TASK predicts that oxygen vacancy with incorporated sulfur near the interface between amorphous HfO₂ and the amorphous SiO₂ beneath it (within non-crystalline HfO₂, 0.3 Å from interface no. 1) (remark: one site in one model; a metastable level in HSE06; the glass itself may hold the carrier; the passivant doesn't stay bonded at the defect; includes a wider rearrangement of the stack; an unsure charge correction; the same calculation in HSE06 missed its lab check) has a defect level (+5/+4) above E_V of a-HfO₂ of 0.60 eV.